Within optB88-vdW, HfTaSe2Te2 in P-3m1 (remark: without LO-TO splitting) is found to have a top optical phonon of 226 cm⁻¹. Within DFT (PBEsol), RbMgSbCl6 in P312 (remark: without LO-TO splitting) is found to have a top optical phonon of 294 cm⁻¹. Within SevenNet-l3i5 (machine-learned potential), Cd2Hg2SeS2Te in Pm (uniaxial strain ∥ [010]: +2%, transverse dimensions constant) (remark: without LO-TO splitting) is found to have a top optical phonon of 234 cm⁻¹. GdTeSe2O in P4/nmm was studied in PET-OMat-S (machine-learned potential) (remark: without LO-TO splitting), where its top optical phonon equals 435 cm⁻¹. Within r2SCAN meta-GGA, CoNiGeSi3 in R3m (+0.8% uniaxial strain parallel to [0001]) (remark: without LO-TO splitting) is found to have a top optical phonon of 376 cm⁻¹. Within MACE-MPA-0 (machine-learned potential), In5P2AsSb2 in R3m (remark: without LO-TO splitting) is found to have a top optical phonon of 310 cm⁻¹. Within DFT (PBEsol), the copper tin fluoride CuSnF6 in P-1 (-3% uniaxial strain parallel to [010]) (remark: without LO-TO splitting) is found to have a top optical phonon of 580 cm⁻¹. Mg2SnSiN4 in I-42m was studied in r2SCAN+D3(BJ) (remark: without LO-TO splitting), where its top optical phonon equals 791 cm⁻¹.